Simulation summary

BaO3Pt (space group P63/mmc), on the lattice of BaNiO3 by r²SCAN (remark: doubtful) → electron effective mass m* 1.10 m₀
Br (space group Cmce), at 1 GPa by HSE06+D3 (remark: doubtful) → electron effective mass m* 1.58 m₀
F6Rb3Sb (space group R3), +2% biaxial strain in the (0001) plane, other dimensions held by HSE06 (remark: doubtful) → electron effective mass m* 1.84 m₀
CsLi2RbSSe (space group Amm2) by HSE06 → electron effective mass m* 0.37 m₀
palmierite-type O8Sr3V2, +2% biaxial strain in the (10-10) plane, other dimensions held by GGA-PBEsol (remark: doubtful) → electron effective mass m* 2.00 m₀
C10H2Br2O2S2 (space group C2/c) by r²SCAN+D3(BJ) (remark: doubtful) → electron effective mass m* 3.77 m₀
CrCs2F4 (space group I4/mmm) by OFR2 (remark: not the ground state; doubtful) → electron effective mass m* 2.55 m₀
N-Nb2O5, +1% biaxial strain in the (001) plane by HISS → electron effective mass m* 0.71 m₀ [experiment: Nb2O5 (α): electron mass 4 m_e (oxygen-deficient, n-type, Seebeck effect)]
C18Cl12 (space group C2/c) by LDA → electron effective mass m* 2.08 m₀
C4H8N10S8 (space group P-1) by r²SCAN+D4 (remark: doubtful) → electron effective mass m* 1.96 m₀
CaMg2CdTe3Se (space group P1) by GGA-PBEsol → electron effective mass m* 0.30 m₀
Ag2S8SnY2Zr (space group C2/m) by r²SCAN (remark: doubtful: the gap is so narrow that the bands may be inverted) → electron effective mass m* 0.28 m₀
ordered Sn0.25Ge0.75O2 (space group C2/m) by r²SCAN → electron effective mass m* 0.24 m₀
Sb2Se2Te (space group R3m) by rev-vdW-DF2 → electron effective mass m* 0.15 m₀
Al5As7Ga3P (space group Pm), -1.6% uniaxial strain along [001] by r²SCAN → electron effective mass m* 0.17 m₀
cubic BaO3Ti, at 12 GPa by optB88-vdW → electron effective mass m* 0.55 m₀ [experiment: BaO3Ti (P4mm) at ambient pressure: electron mass 6.5 m_e]